Mg6InAl [P4/mmm] by r2SCAN => density of states N(E) averaged over approximately E_F ± 0.4 eV 0.399 states/eV per atom
Ti4C2PSe [P-6m2], neutral C vacancy, 32-atom cell by r2SCAN => density of states N(E) averaged over approximately E_F ± 0.4 eV 0.439 states/eV per atom
La3GeSe2 [C2/m], Sb_{Ge} center, substitution level 1/5 by HSE12s => density of states N(E) averaged over approximately E_F ± 0.4 eV 0.311 states/eV per atom
Zr2Nb2Ru [R3m] by revTPSS => density of states N(E) averaged over approximately E_F ± 0.4 eV 1.001 states/eV per atom
Ag2Al [P-62m], neutral V_{Al} center (site 2 of 2), calculated in a cell of 27 atoms by PBEsol (remark: doubtful) => density of states N(E) averaged over approximately E_F ± 0.4 eV 0.217 states/eV per atom
Mg13Ag2 [P-1], In_{Ag} center, substitution level 1/6 by HSE03 => density of states N(E) averaged over approximately E_F ± 0.4 eV 0.331 states/eV per atom
Au3In4Sb2 [P3m1], neutral V_{Au} center (next to 7 In and 1 Sb), calculated in a cell of 36 atoms by r2SCAN+D4 => density of states N(E) averaged over approximately E_F ± 0.4 eV 0.354 states/eV per atom
Heusler Co2MnGa [Fm-3m], Bi_{Co} center, substitution level 1/16 by BLYP => density of states N(E) averaged over approximately E_F ± 0.4 eV 0.624 states/eV per atom, spin polarisation near the Fermi level 33.62 %, total spin moment per cell 36.64 μ_B, largest atomic spin magnetic moment 2.889 μ_B